## TiN-gated GaN with a 10-monolayer nitride barrier (layer sequence 8×Al, 2×Ga) and In in channel monolayer 5 at strain ε = −1%
PBE results
remark: planes in order from the GaN
smallest buckling of any nitride plane: 0.59 angstrom
depth of the electron gas: 10.2 angstrom